First-principles data

## OH-terminated amorphous SiO2 (4.1 OH nm⁻²), pentakis(dimethylamido)tantalum adsorbed on a full inhibitor layer of (dimethylamino)trimethylsilane (bound by SiMe3(NMe2) + H* → SiC3H9* + C2H7N; 2.8 per nm²), 10 Pa gas pressure, 1.45 nm² cell
transition-state theory on optB88-vdW//r2SCAN+rVV10 results
remark: not checked against measurements; one patch of a glass that a learned potential made; the slab has a lower form; with estimated vibrations
log10 of the equilibrium fractional coverage by the intact molecule, ignoring reactions (250 °C): -7.6